Within SCAN+rVV10, the (001) surface of GaP in P42/mnm (3.8 Å film) is found to have a CBM depth below vacuum of 3.74 eV. In experiments on GaP (F-43m), the electron affinity is 3.7 eV.

Within r²SCAN+D3(BJ), a sheet of ordered AuBr$_{0.5}$I$_{0.5}$ in P4$_2$cm, #101 (N = 4 layers) (remark: doubtful) is found to have a CBM depth below vacuum of 2.97 eV.

The (010) surface of Tl2ZrSe3 in P21/m (6.0 Å film) was studied in PBEsol, where its CBM depth below vacuum equals 4.18 eV.

Within WC, the (110) surface of zinc metatitanate (ZnTiO$_3$) in Cmc2$_1$, #36 (11.8 Å thick layer) is found to have a CBM depth below vacuum of 4.04 eV.

The (110) surface of Cs$_5$AuBr$_4$ in I4/mmm, #139 (14.4 Å thick layer) was studied in r2SCAN, where its CBM depth below vacuum equals 1.51 eV.

A sheet of Ge$_8$Se$_3$STe$_4$ was studied in HSE06 (remark: doubtful), where its CBM depth below vacuum equals 3.38 eV.

Within PBEsol, the (101) surface of Tl$_2$SeI$_4$ in I4/mmm, #139 (5.9 Å thick layer) is found to have a CBM depth below vacuum of 3.91 eV.

Within sX-LDA, a neutral selenium antisite on the tellurium site (next to 2 Mo and 1 W) in a sheet of WMo$_2$Se$_3$Te$_3$ (supercell of 27 atoms) (remark: doubtful) is found to have a CBM depth below vacuum of 3.70 eV.

Within optB88-vdW, the (11$\bar{2}$0) surface of RbLaSe$_2$ in R$\bar{3}$m, #166 (4.4 Å thick layer) is found to have a CBM depth below vacuum of 2.02 eV.

Within HISS, the (11$\bar{2}$0) surface of Mg$_2$Cd$_3$S$_4$Te in R3m, #160 (4.2 Å thick layer) is found to have a CBM depth below vacuum of 3.22 eV.

The (11$\bar{2}$0) surface of Ga$_3$BN$_3$P in P3m1, #156 (4.8 Å thick layer) was studied in HISS, where its CBM depth below vacuum equals 3.64 eV.

Within PBEsol, a (001) film of CaCo$_4$Sn$_6$ (around 9 Å in thickness, indices relative to the ordered structure's axes, outermost Sn exchanged for Ge) is found to have a CBM depth below vacuum of 4.70 eV.

The (001) surface of PbF$_3$ in Fm$\bar{3}$m, #225 (9.0 Å thick layer) was studied in PBEsol, where its CBM depth below vacuum equals 5.93 eV.

Within TASK, the (100) surface of RbCl2 in I4/mmm (4.5 Å film) is found to have a CBM depth below vacuum of 3.28 eV.

The (010) surface of SrHOBr in C2/m (6.4 Å film) was studied in r2SCAN, where its CBM depth below vacuum equals 1.31 eV.

A sheet of SiBiTe$_3$ in P$\bar{3}$1m, #162 (N = 2 layers) was studied in rVV10, where its CBM depth below vacuum equals 4.29 eV.